Calculated properties

Formula	Symmetry	Functional	Remark	Excess enthalpy over a mechanical mixture of C2 MgZn₅O₆ and C2 MgCd₅O₆ [meV atom⁻¹]
MgZnCd₄O₆	C2	revPBE+D3(BJ)	doubtful: it includes the strain energy of another functional's geometry	6.578
MgZn2Cd3O6	C2	revPBE+D3(BJ)	doubtful: it includes the strain energy of another functional's geometry	16.78